| Crystal | Space group | System | Method | Remark | Result | measured |
|---|---|---|---|---|---|---|
| Li2FeF5 | C2/c, #15 | calculated at 300 K | r2SCAN+U | - | cubic forces at classical thermal displacements percent of harmonic 22; four phonon percent of heat carrying phonons scattering 19; tunnelling percent of conductivity 32 | - |
| K2Na3P3O10 | C2/c, #15 | - | DFT-r2SCAN | without LO-TO splitting | highest zone-center phonon 1197 cm⁻¹ | - |
| cubic double perovskite Rb2NaBiF6 | - | p-type carriers | HSE06 with spin–orbit coupling | The holes are so heavy that they may hop rather than move in bands, which the calculation assumes | Seebeck coefficient at 900 K (doping 1e+18 per cm³) 838 μV/K; Seebeck coefficient at 900 K (doping 1e+19 per cm³) 639 μV/K; Seebeck coefficient at 900 K (doping 1e+20 per cm³) 440 μV/K; Seebeck coefficient at 900 K (doping 1e+21 per cm³) 237 μV/K | - |
| α-La2W2O9 | - | p-type carriers | HSE06 with spin–orbit coupling | - | Seebeck coefficient at 600 K (doping 1e+18 per cm³) 720 μV/K; Seebeck coefficient at 600 K (doping 1e+19 per cm³) 522 μV/K; Seebeck coefficient at 600 K (doping 1e+20 per cm³) 324 μV/K; Seebeck coefficient at 600 K (doping 1e+21 per cm³) 128 μV/K | - |
| CsCu3O2 | P-3m1, #164 | p-type carriers | r2SCAN with spin–orbit coupling | - | highest power factor over relaxation time (300 K) 16 ×10¹⁰ W/(m K² s); highest power factor over relaxation time (600 K) 37 ×10¹⁰ W/(m K² s); highest power factor over relaxation time (900 K) 56 ×10¹⁰ W/(m K² s) | - |
| Ca2MgAs2 | Cmc2_1, #36 | calculated at 600 K | r2SCAN+rVV10 | - | frequency below which heat is carried in 100 nm grains (50%) 63 cm-1; frequency below which heat is carried in 100 nm grains (90%) 135 cm-1 | - |
| cubic BaSnO3 | Pm-3m, #221 | calculated at 300 K | DFT-r2SCAN | - | lattice thermal conductivity 8.3 W/(m K); isotopically pure lattice thermal conductivity 8.4 W/(m K); lattice thermal conductivity in 100 nm grains 6.1 W/(m K); lattice thermal diffusivity 3.4 mm²/s; isochoric heat capacity 2.43 MJ/(m³ K); heat capacity weighted anharmonic linewidth percent of frequency 2.3 | thermal conductivity = 9.7 W/(m K) (ceramic, 298 K, 95% dense, laser flash) |
| Sr3Lu4O9 | R3 | - | DFT-r2SCAN | signs depend on the cell's orientation | Pockels coefficient (r33) -2.54 pm/V; Pockels coefficient (r11) 1.83 pm/V; Pockels coefficient (r13) -0.57 pm/V; Pockels coefficient (r51) -0.26 pm/V; Pockels coefficient (r22) 0.17 pm/V; Pockels coefficient (r41) 0.08 pm/V | - |
| Ni3Si | Pm-3m | - | DFT-r2SCAN | - | highest phonon frequency 358 cm-1; mean phonon frequency 233 cm-1; Debye temperature of the mean phonon frequency 447 K; widest phonon gap 0 cm-1; zero point energy 43.4 meV/atom; isochoric specific heat at 298 K 0.437 J/(g K) | - |
| KSc2F7 | Cmmm, #65 | - | DFT-HSE06 | - | electronic permittivity 2.18; refractive index 1.48; birefringence 0.027; reflectance below the gap 0.037; electronic polarisability 9.43 Å³ per formula unit | - |
| Sr8PtSi2O14 | C2, #5 | p-type carriers | r2SCAN with spin–orbit coupling | The holes are so heavy that they may hop rather than move in bands, which the calculation assumes | Seebeck coefficient at 300 K (doping 1e+18 per cm³) 728 μV/K; Seebeck coefficient at 300 K (doping 1e+19 per cm³) 529 μV/K; Seebeck coefficient at 300 K (doping 1e+20 per cm³) 330 μV/K; Seebeck coefficient at 300 K (doping 1e+21 per cm³) 117 μV/K | - |
| Gd7LuO12 | I2_12_12_1, #24 | - | DFT-r2SCAN | - | theoretical band gap 3.95 eV | - |
| MgNb2O4 | Pbcm | - | DFT-r2SCAN | - | strongest infrared line 455 cm-1; strongest infrared line's intensity 931 km/mol; total infrared intensity 3453 km/mol; highest polar longitudinal frequency 725 cm-1 | - |
| LaScGe2O7 | C2, #5 | - | DFT-r2SCAN | - | static dielectric constant 12.4 | - |
| Hg4OF6 | P6_3mc, #186 | - | DFT-r2SCAN | - | highest phonon frequency 520 cm-1; highest longitudinal phonon frequency at gamma 520 cm-1; mean phonon frequency 188 cm-1; Debye temperature of the mean phonon frequency 361 K; widest phonon gap 42 cm-1; zero point energy 35.0 meV/atom | - |
| NiPt2Se6 | C2/m, #12 | free carriers (electrons) | HSE06 with spin–orbit coupling | - | highest power factor over relaxation time (300 K) 30 ×10¹⁰ W/(m K² s); highest power factor over relaxation time (600 K) 64 ×10¹⁰ W/(m K² s); highest power factor over relaxation time (900 K) 79 ×10¹⁰ W/(m K² s) | - |
| BaAg6Se4 | I4/mmm | - | DFT-r2SCAN | has imaginary modes; may be too low, without LO-TO splitting | highest phonon frequency 170 cm-1 | - |
| Na(H3PO4)(HSO4) | P2_1, #4 | - | r2SCAN+rVV10 | - | rms displacement at 298 K (P, a) 0.112 Å; rms displacement at 298 K (P, b) 0.114 Å; rms displacement at 298 K (P, c) 0.124 Å; rms displacement at 298 K (S, a) 0.096 Å; rms displacement at 298 K (S, b) 0.112 Å; rms displacement at 298 K (S, c) 0.129 Å | - |
| Zr3Ni3Sb4 | I-43d | electrons | HSE06 with spin–orbit coupling | - | Seebeck coefficient at 300 K (doping 1e+18 per cm³) -424 μV/K; Seebeck coefficient at 300 K (doping 1e+19 per cm³) -231 μV/K; Seebeck coefficient at 300 K (doping 1e+20 per cm³) -79 μV/K; Seebeck coefficient at 300 K (doping 1e+21 per cm³) -20 μV/K | - |
| YGaI | P-3m1, #164 | p-type carriers | HSE06 with spin–orbit coupling | - | Seebeck coefficient at 900 K (doping 1e+18 per cm³) -86 μV/K; Seebeck coefficient at 900 K (doping 1e+19 per cm³) -85 μV/K; Seebeck coefficient at 900 K (doping 1e+20 per cm³) -80 μV/K; Seebeck coefficient at 900 K (doping 1e+21 per cm³) 22 μV/K | - |
| Ba3VO5 | I4/mcm | - | r2SCAN+U | - | bulk modulus 77 GPa | - |
| delafossite CuRhO2 | - | - | DFT-r2SCAN | - | energy above hull 0.0 meV/atom; cohesive energy 4.56 eV/atom; density 7.04 g/cm³ | - |
| chalcopyrite InAlAs2 | - | free carriers (electrons) | HSE06 with spin–orbit coupling | - | highest power factor over relaxation time (with a coefficient of at least 100 microvolt per K, 300 K) 1.2 ×10¹⁰ W/(m K² s) | - |
| LuOI | P4/nmm | - | r2SCAN and r2SCAN+rVV10 | - | electronic permittivity 4.61; ionic permittivity 8.55; refractive index 2.15; birefringence 0.196; reflectance below the gap 0.133; electronic polarisability 8.82 Å³ per formula unit | - |